DFT results

Q: What does RPBE//rev-vdW-DF2 give for the elementary step SiH3Cl* → SiH2Cl* + H* on the Si termination of NbSi2(10-12) at 16.3 nm⁻² F precoverage (1.53 nm² cell) (remark: the surface itself rearranges; an adsorbed state may be short-lived; the layer rearranges into a higher form than its reference, and a lower one may exist; the layer has a lower arrangement that the search missed; the layer rearranges into a lower form than its reference; may include a further rebuilding of the surface; only an estimate, as no saddle converged)?
A: The reverse activation barrier from the separately adsorbed products is 0.59 eV.